| formula | case | functional | remark | result |
|---|---|---|---|---|
| one Si atom replacing C in the vicinity of the SiO2/4H-SiC(11-20) interface | 4-fold Si-coordinated site in 4H-SiC, 6.8 Å away from interface 2 | hybrid DFT (HSE06) | one site in one model | net magnetic moment (spin only) in charge state +1 1 μB; minimum bond length at the Si atom (Si–Si bond), charge state +1 2.163 Å; Q(Si) from IAO analysis, charge state +1 -0.12 e; maximum on-site spin moment from Hirshfeld partitioning, on Si, charge state +1 0.23 μB |
| Si dangling-bond site (backing atoms Si, Si, O) with incorporated hydrogen in the vicinity of the interface of SiO2 with (001)-oriented Si | 1.3 Å from interface 1 on the Si side | hybrid DFT (HSE06) | one site in one model | net magnetic moment (spin only) in charge state 0 0.00 μB |